crystal & symmetry & case & theory & remark & result \\
\hline
ZnTe & F-43m & Se on Te's site, with the pure elements as reservoirs & rev-vdW-DF2 with HSE06 band edges & not checked against measurements & E_form (EF at midgap) -0.50 eV; q minimizing the formation energy E_f(q) at EF = Eg/2 above the VBM 0.00 e \\
Ga3AlP4 & P-43m & interstitial Ta, an ordered alloy, with the pure elements as reservoirs & r2SCAN with HSE06 band edges & a lower state may be missing; not checked against measurements & E_form (EF at midgap) 3.99 eV; q minimizing the formation energy E_f(q) at EF = Eg/2 above the VBM 1 e \\
ordered Hf₀.₅Zr₀.₅O₂ & Cmmm, #65 & Ptᵢ, atoms exchanged with reservoirs of the pure elements & HSE06 & a lower state may be missing; a hybrid suits this metal reservoir poorly; not checked against measurements & E_form (EF at midgap) 4.06 eV; q minimizing the formation energy E_f(q) at EF = Eg/2 above the VBM 2 e; E_form at the VBM (q = +4) -5.37 eV; E_form at the VBM (q = +2) -1.30 eV; E_form at the VBM (q = 0) 4.61 eV; E_form at the VBM (q = -2) 13.10 eV \\
tetragonal ordered Mg₀.₅Zn₀.₅Se & P-4m2, #115 & Ga_Mg, ordered alloy, chemical potentials referenced to the elemental phases & HSE06 & a lower state may be missing; not checked against measurements & E_form (EF at midgap) 1.24 eV; q minimizing the formation energy E_f(q) at EF = Eg/2 above the VBM 1 e; E_form at the VBM (q = +1) -0.23 eV \\